DFT results

[r2SCAN+rVV10] Mo self-diffusion along the coincidence interface of Mo(110) with two sheets of graphene, matched at 16:22 surface cells, rotated by 6.2°, graphene strained by -0.1% and -2.6% (remark: the same calculation in r2SCAN missed its lab check; an idealized interface): activation energy including any defect formation (along [-111]) = 2.44 eV, activation energy including any defect formation (along [1-12]) = 2.44 eV, activation energy in the easiest direction minus the bulk's = -2.12 eV
[B3LYP-D4/C-PCM] intermediate in the aqueous oxidation of the Si-Ge bond of Si(OH)2-Ge on an edge of a ten-atom cage cut from silicon and capped with H, as on a (100) face, with Si elsewhere (a cluster model of SiGe) by HO2⁻, 3 further explicit waters, etchant at 1 mol/L, multistep oxidation; at this point: adduct: Si-Ge distance (bond to the leaving group) = 2.584 Å
[DFT-LDA] AlN in the NaCl (B1) structure containing 8.33% boron and 8.33% yttrium on the metal sites, stress-free, one quasi-random Al40B4Y4N48 cell (remark: the same calculation in r2SCAN+rVV10 missed its lab check): energy relative to the wurtzite phase = 253.6 meV per formula unit
[r2SCAN on r2SCAN+rVV10 geometries] unsupported orthorhombic GeO2(100) film (α-PbO2 type, Pbcn, 12 cation layers), indexed on a 4.3 × 5.3 × 4.8 Å cell, bare (remark: not checked against measurements): surface energy (mean of both faces) = 1.81 J/m2, energy relative to the bulk rutile (P42/mnm) phase = 347.9 meV per cation, energy of the crystal that it was cut from relative to the bulk rutile (P42/mnm) phase = 108.8 meV per cation, magnitude of the difference between its faces' vacuum levels = 0.00 eV